Simulation summary

compound, case, functional, remark, result
amorphous SiO₂ surface bearing 4.1 OH per square nanometre, "etch step (*O)2SiF(OH) + HF(g) + NH3(g) → (*O)SiF2(OH) + *OH + NH3(g) (HF breaking the Si-O back bond, with NH3 as the proton's relay), at a site where one Si atom starts bonded to F at 1.59, O at 1.59, O at 1.61, O at 1.63 Å, 1.45 nm² cell", ωB97M-V//r2SCAN+rVV10 with a CCSD(T) cluster correction, "not checked against measurements; one patch of a glass that a learned potential made; one site of one small amorphous model; the reference surface relaxed to a lower form; the surface is metastable, as it has a lower form", "total binding energy of the two co-adsorbed molecules before reaction (negative if bound) -1.32 eV; overall reaction energy, separated reactants to separated products -0.34 eV; energy of the adsorbed products relative to the separated reactants, before desorption -1.05 eV"
dimer-reconstructed Si(100)-(2×1) surface with each dimer atom capped by one H, "etch step (*Si)2SiF2 + HF(g) + NH3(g) → (*Si)SiF3 + *SiH + NH3(g) (HF breaking the Si-Si back bond, with NH3 as the proton's relay; once the site has reacted with 1 HF), 1.18 nm² cell", rev-vdW-DF2//r2SCAN+rVV10, not checked against measurements, "total binding energy of the two co-adsorbed molecules before reaction (negative if bound) -0.95 eV; overall reaction energy, separated reactants to separated products -1.11 eV; energy of the adsorbed products relative to the separated reactants, before desorption -1.31 eV; desorption energy of the product molecule 0.21 eV"